{"compound": "Zr5Al3N", "space_group": "P6_3/mcm", "method": "r2SCAN", "E_form [eV atom⁻¹]": -0.80}
{"compound": "Nd2S3", "space_group": "Pnma", "method": "HSE06+D3", "E_form [eV atom⁻¹]": -2.44, "measured": "formation enthalpy = -1191 kJ/mol (orthorhombic, 298 K)"}
{"compound": "Gd2NiO4", "space_group": "I4/mmm", "method": "r2SCAN+U", "E_form [eV atom⁻¹]": -2.93}
{"compound": "ZnTi4N3", "space_group": "P63/mmc", "method": "r2SCAN", "E_form [eV atom⁻¹]": -1.55}
{"compound": "WCo3", "space_group": "P-6m2", "method": "r2SCAN", "E_form [eV atom⁻¹]": 0.30}
{"compound": "Li4Ca2MgSi2N6", "space_group": "C2/m", "method": "r2SCAN", "E_form [eV atom⁻¹]": -1.14}
{"compound": "MgFeTi4O10", "space_group": "Amm2", "method": "r2SCAN+U", "E_form [eV atom⁻¹]": -3.06}
{"compound": "ilmenite-type ZnGeO3", "space_group": "R-3", "method": "r2SCAN", "E_form [eV atom⁻¹]": -1.76}
{"compound": "Li2MgSiS4", "space_group": "Pmn2_1", "method": "PBE0", "E_form [eV atom⁻¹]": -1.30}
{"compound": "Li2Mo3S4", "space_group": "P-1", "method": "r2SCAN", "E_form [eV atom⁻¹]": -1.08}
{"compound": "CaNi2As2", "space_group": "I4/mmm", "method": "revTPSS", "E_form [eV atom⁻¹]": -0.66}
{"compound": "Sc4SiS3", "space_group": "I4/mmm", "method": "r2SCAN", "E_form [eV atom⁻¹]": -1.82}
{"compound": "Li4B2O5", "space_group": "C2/c", "method": "r2SCAN", "E_form [eV atom⁻¹]": -2.43}
{"compound": "half-Heusler MgNiSb", "space_group": "F-43m", "method": "r2SCAN", "E_form [eV atom⁻¹]": -0.44}
{"compound": "Ba6Pd3Au", "space_group": "P2_1/m", "method": "r2SCAN", "E_form [eV atom⁻¹]": -0.52}
{"compound": "In8As7P", "space_group": "F-43m", "method": "r2SCAN+rVV10", "E_form [eV atom⁻¹]": -0.36}